Simulation summary

Task: estimate the r2SCAN result for Ge3Mo4N3 (P63/mcm).
Answer: volume 13.3 Å³ per atom